{"formula": "monoclinic Cu4PtSi", "sg": "C2/m, no. 12", "xc": "DFT (r2SCAN)", "V_zz at the Pt nucleus [×10²¹ V/m²]": 9.80, "asymmetry parameter of the electric field gradient at Pt": 0.39}
{"formula": "monoclinic CrBiS2", "sg": "P2/c, no. 13", "xc": "DFT (r2SCAN)", "density of states at the Fermi level with spin-orbit coupling [per eV per atom]": 0.14}
{"formula": "trigonal Sr2CN2F2", "sg": "P-3m1, no. 164", "case": "at 300 K", "xc": "DFT (r2SCAN)", "single-grain lattice thermal conductivity κ_l (a axis, 100 nm grain) [W/(m·K)]": 6.1, "b-axis lattice thermal conductivity of a single 100 nm grain [W/(m·K)]": 6.1, "intragranular κ_lat along the c axis (grain size 100 nm) [W/(m·K)]": 3.1}
{"formula": "3R-calcium disilicide", "sg": "R-3m, no. 166", "case": "hole carriers", "xc": "HSE06 with spin–orbit coupling", "S at carrier concentration 1e+18 cm⁻³ and T = 300 K [uV/K]": -27, "S at carrier concentration 1e+19 cm⁻³ and T = 300 K [uV/K]": -27, "S at carrier concentration 1e+20 cm⁻³ and T = 300 K [uV/K]": -25, "S at carrier concentration 1e+21 cm⁻³ and T = 300 K [uV/K]": 8}
{"formula": "Ni3Ti-type Pt3Hf", "xc": "r2SCAN with spin–orbit coupling", "remark": "The undoped crystal's own electrons and holes change the coefficient by 10 μV/K or more up to 10²⁰ per cm³ at 300 K, up to 10²¹ at 600 K and up to 10²¹ at 900 K, and the second set's often at heavier doping and lower temperature too. Those values, of which some even have their sign reversed, hang on the overlap, and on giving electrons and holes the same relaxation time", "Seebeck coefficient at zero doping and T = 600 K [uV/K]": -9}
{"formula": "orthorhombic Ca5Si2Bi2", "sg": "Cmce, no. 64", "xc": "r2SCAN+rVV10", "worst-axis resistivity scaling figure of merit ρ_0 × λ [×10⁻¹⁶ Ω m²]": 201}
{"formula": "Rh2Si/InGaAs2 (001)", "xc": "r2SCAN with HSE06 band edges", "remark": "this method failed a lab check: a barrier's change between two contacts on one III–V crystal; this method failed a lab check: a barrier's change between two nitrides or other such compounds on Si or Ge", "Schottky barrier height for electrons [eV]": 0.11, "Schottky barrier height for holes [eV]": 0.41}
{"formula": "monoclinic AlCdCuTe3", "sg": "Cm, no. 8", "xc": "r2SCAN+rVV10", "1D u_rms(Cu) at 298 K [angstrom]": 0.137, "1D u_rms(Cd) at 298 K [angstrom]": 0.139, "1D u_rms(Al) at 298 K [angstrom]": 0.112, "1D u_rms(Te) at 298 K [angstrom]": 0.111}